Calculated properties

Task: estimate the r2SCAN result for lithium copper indium sulfide (LiCuIn$_{2}$S$_{4}$) (I$\bar{4}$).
Answer: magnetic moment 0.00 Bohr magnetons per atom

Q: What does r²SCAN+rVV10 give for yttrium indium sulfide (Y$_{3}$InS$_{6}$) (Cmc2$_{1}$)?
A: The magnetic moment is 0.00 Bohr magnetons per atom.

Task: estimate the r²SCAN+rVV10 result for indium tin iodide (InSn$_{2}$I$_{5}$) (I4/mcm).
Answer: magnetic moment 0.00 Bohr magnetons per atom

Task: estimate the r²SCAN+rVV10 result for Ca3PdN (Pm-3m).
Answer: magnetic moment 0.00 Bohr magnetons per atom

Q: What does r2SCAN give for palladium telluride (PdTe$_{5}$) (P2/m)?
A: The magnetic moment is 0.00 Bohr magnetons per atom.

Q: What does r2SCAN give for nickel tantalum oxide (Ni$_{4}$Ta$_{2}$O$_{9}$) (P$\bar{3}$c1)?
A: The magnetic moment is 0.00 Bohr magnetons per atom.

Q: What does r2SCAN give for Nb3Au (Pm-3n) (remark: the magnetic order is undecided)?
A: The magnetic moment is 0.17 Bohr magnetons per atom.

Task: estimate the r2SCAN result for intermetallic YScZn (P4/nmm).
Answer: magnetic moment 0.15 Bohr magnetons per atom

Task: estimate the r2SCAN result for Sr5ZnNb36O96 (C2).
Answer: magnetic moment 0.00 Bohr magnetons per atom

Q: What does HSE06 give for manganese scandium oxide (MnSc$_{2}$O$_{4}$) (Fd$\bar{3}$m)?
A: The magnetic moment is 0.00 Bohr magnetons per atom.

Task: estimate the r2SCAN result for intermetallic Lu$_{2}$IrIn (Fm$\bar{3}$m).
Answer: magnetic moment 0.00 Bohr magnetons per atom

Q: What does r²SCAN+D4 give for SbTe$_{2}$ (P$\bar{3}$m1)?
A: The magnetic moment is 0.00 Bohr magnetons per atom.

Task: estimate the r2SCAN result for Ca2Mg2Ga15 (R-3m).
Answer: magnetic moment 0.00 Bohr magnetons per atom

Q: What does r2SCAN give for lead manganese oxide (PbMn$_{7}$O$_{12}$) (Im$\bar{3}$)?
A: The magnetic moment is 1.35 Bohr magnetons per atom.

Task: estimate the r²SCAN+rVV10 result for Sr3Pd2Ga9 (Immm).
Answer: magnetic moment 0.00 Bohr magnetons per atom

Task: estimate the HSE06 result for cadmium zinc telluride (Cd$_{4}$ZnTe$_{5}$) (I$\bar{4}$).
Answer: magnetic moment 0.00 Bohr magnetons per atom

Q: What does r2SCAN give for intermetallic Fe$_{5}$Ni (Cmmm)?
A: The magnetic moment is 2.44 Bohr magnetons per atom.

Q: What does r2SCAN give for intermetallic NiCuZn$_{2}$ (P4/mmm)?
A: The magnetic moment is 0.00 Bohr magnetons per atom.

Task: estimate the r2SCAN result for plutonium aluminum germanide (Pu$_{2}$Al$_{3}$Ge) (R$\bar{3}$m).
Answer: magnetic moment 0.00 Bohr magnetons per atom

Task: estimate the r2SCAN result for intermetallic Ca$_{2}$Ag$_{3}$ (Cmce).
Answer: magnetic moment 0.00 Bohr magnetons per atom

Q: What does r2SCAN give for Be$_{7}$CuAg$_{16}$Ge$_{8}$S$_{32}$ (I$\bar{4}$) (remark: the magnetic order is undecided)?
A: The magnetic moment is 0.00 Bohr magnetons per atom.

Task: estimate the r2SCAN result for scandium zirconium boride (Sc$_{7}$ZrB$_{16}$) (P6/mmm).
Answer: magnetic moment 0.00 Bohr magnetons per atom

Task: estimate the r2SCAN result for nickel germanide (Ni$_{7}$Ge$_{4}$) (Imm2).
Answer: magnetic moment 0.00 Bohr magnetons per atom

Q: What does r2SCAN give for BaB$_{2}$S$_{3}$O$_{13}$ (Pnma)?
A: The magnetic moment is 0.00 Bohr magnetons per atom.

Q: What does HSE06 give for strontium silver gold oxide (Sr$_{2}$AgAuO$_{4}$) (C2/m)?
A: The magnetic moment is 0.00 Bohr magnetons per atom.

Task: estimate the r2SCAN result for strontium lanthanum copper selenide (SrLaCuSe$_{3}$) (Pnma).
Answer: magnetic moment 0.00 Bohr magnetons per atom

Task: estimate the r2SCAN result for Pd6PtIn (C2/m).
Answer: magnetic moment 0.00 Bohr magnetons per atom

Q: What does HSE06+D3 give for BiCaS$_{2}$F (P4/nmm)?
A: The magnetic moment is 0.00 Bohr magnetons per atom.

Q: What does r2SCAN give for NbAl$_{11}$Sr$_{8}$O$_{24}$Se$_{2}$ (P$\bar{4}$)?
A: The magnetic moment is 0.00 Bohr magnetons per atom.

Task: estimate the r2SCAN result for europium manganese oxide (EuMn$_{7}$O$_{12}$) (Im$\bar{3}$) (remark: the magnetic order is undecided).
Answer: magnetic moment 1.04 Bohr magnetons per atom

Task: estimate the r2SCAN result for tristrontium aluminate (Sr$_{3}$Al$_{2}$O$_{6}$) (P1).
Answer: magnetic moment 0.00 Bohr magnetons per atom

Q: What does r2SCAN give for Ti3Ga2N (P4132)?
A: The magnetic moment is 0.00 Bohr magnetons per atom.